Compound	Symmetry	System	Theory	Result	observed
cubic perovskite NiKF₃	-	(001) biaxial strain, ε∥ = +1.5%, ε⊥ = 0	WC	magnetic moment 0.00 μB/atom	-
MgCd3TeSe3	R3m	-	HSE06	calculated electronic band gap 1.80 eV	-
Heusler SnCo₂Mn	-	ε_biax = +0.5% in the (111) plane	BLYP	magnetic moment 1.25 μB/atom	unstrained SnCo2Mn (Fm-3m): saturation moment per atom = 1.27 μB
TaNbN2	Cm	-	GGA-PBEsol	density of states within about 0.2 eV of the Fermi energy 0.269 states/eV per atom	-